{"formula": "amorphous InGaZnO4", "case": "O atom (neighbours Ga at 1.96 Å (which has 5 O), Zn at 1.96 Å (4 O), Ga at 2.02 Å (5 O), Zn at 2.09 Å (5 O)), quenched sample no. 6, free of defects, convolved with a 1 eV broadening function, energies calibrated on the observed peak of ZnO", "xc": "LAK with a full core hole on r2SCAN geometries", "remark": "such values missed their lab check; a learned potential made the glass", "onset of the O K-edge absorption (where the cross-section reaches 0.25 Mb) [eV]": 532.29, "centroid of the O K-edge absorption (over 528 to 548 eV) [eV]": 538.69, "peak energy of the O K-edge absorption (1st of 2 peaks) [eV]": 535.1, "peak energy of the O K-edge absorption (2nd of 2 peaks) [eV]": 539.4}